{"formula": "Li₂LaRhO₄", "sg": "No. 10", "xc": "PBEsol+DMFT", "largest long-lived d-shell local moment in the paramagnetic state [μ_B]": 0.000, "largest instantaneous d-shell magnetic moment [μ_B]": 1.109}
{"formula": "α-titanium", "sg": "No. 194", "case": "-2.4% uniaxial strain along [1-100], other dimensions held", "xc": "PBEsol+DMFT", "largest long-lived d-shell local moment in the paramagnetic state [μ_B]": 0.136, "largest instantaneous d-shell magnetic moment [μ_B]": 1.676, "m*/m_band": 1.200}